With PBEsol on HSE06 geometries, we obtain for Ti on Ga's site in zinc-blende GaAs (space group F-43m) (charge 0, spin 1/2, about D2d symmetry, nucleus: As with 3 Ga at 2.45 to 2.46 Å and 1 Ti at 2.51 Å, 2.51 Å from the atom with the most spin, mean of 4 alike) (remark: a mean over unlike nuclei or directions; another electronic state than HSE06's; the isotropic part lacks core polarization; in a test radical the isotropic part was over 25% off the all-electron value) a Fermi contact hyperfine constant of ⁷⁵As of -41.2 MHz and a ⁷⁵As dipolar hyperfine coupling A_dip (A∥ = A_iso + 2A_dip) of -4.17 MHz.